DFT results

Formula & Symmetry & System & Functional & Volume [Å³ per atom] \\
\hline
CaAgZnSi2 & I-4m2 & +1.5% biaxial strain in the (001) plane & OFR2 & 18.4 \\
Ba2Al3InSe4Te4 & Pm & - & r²SCAN+D3(BJ)-ATM & 33.0 \\
Eu$_2$FeH$_6$ & Fm$\bar{3}$m & +1% isotropic strain within the (001) plane & hybrid DFT (HSE06) & 11.1 \\
MoMnAl & I4mm & - & hybrid DFT (HSE06) & 13.2 \\